Simulation summary

W incorporated on the Si sublattice in zinc blende GeSi (No. 216) (ordered structure, charge state -1, 1 unpaired electron, free-carrier scattering neglected, defect concentration 1 × 10²⁰ cm⁻³) was studied in r2SCAN + T-matrix and Boltzmann transport (remark: this method missed its lab check on dopants that give free carriers; leaves out scattering by the defect's spin or reorientation; the real, disordered material conducts heat much less well; the force constants are rough; sensitive to a small gap between the defect's levels), where its reduction of the lattice thermal conductivity at 300 K equals 74 % and its added thermal resistivity at 300 K equals 22 m K/kW.